Simulation summary

An O atom (in ClOS; bonded to S, and to Hf of the surface) of reacted SOCl2 (split into ClOS (on Hf and O) and Cl (on Hf)) on clean m-HfO<sub>2</sub>(-111) (at a coverage of 0.76/nm²) was studied in r2SCAN ΔSCF on r2SCAN+rVV10 geometries (remark: not checked against measurements; other products may be lower), where its O 1s BE shift (reference: O attached to S in SOCl<sub>2</sub> vapor) equals -1.31 eV, its initial-state component of the O 1s binding energy shift with respect to O bound to S in gaseous SOCl<sub>2</sub> equals 0.27 eV and its final-state relaxation contribution to the O 1s chemical shift from oxygen bonded to sulfur in the free SOCl<sub>2</sub> molecule equals -1.58 eV.